ZnPb2SeTe2 (I4/mmm, no. 139)
functional: PET-OMat-S (machine-learned potential)
modulus of rigidity (Hill average): 14.59 GPa
Young's modulus (Voigt–Reuss–Hill average): 36.10 GPa
C11: 44.30 GPa
C12: 26.59 GPa
C13: 3.40 GPa
C33: 52.16 GPa

Ga8TeSe4S3 (P3m1, no. 156), P = 4 GPa
functional: HSE06+D3
volume per atom: 22.0 Å^3/atom

CoRu3MoTi3 (P4mm, no. 99), +3% biaxial strain parallel to (100)
functional: DFT (LDA)
density of states within about 0.2 eV of the Fermi energy: 0.728 states/eV per atom
spin polarization around the Fermi energy: -14.23 %
largest local spin magnetic moment μ_spin: 0.925 Bohr magnetons

ZnSiBiSb (I212121)
functional: DFT-PBEsol
bulk modulus B0: 51 GPa

BiSrO3 (P2_1/c, no. 14), -1.5% biaxial strain parallel to (010)
functional: mBJ
median ħω of optical transitions: 4.621 eV

Ba2LaIrO6 (C2/m), +0.5% biaxial strain in the (001) plane
functional: CHGNet 0.3.0 (machine-learned potential)
volume per atom: 16.2 Å^3/atom

Pd6NiGa (P4/mmm)
functional: DFT-r2SCAN
calculated bandgap: 0.00 eV

Ga4In3P3Sb4 (R3m, no. 160), P = 8 GPa
functional: DFT-PBEsol
volume per atom: 24.3 Å^3/atom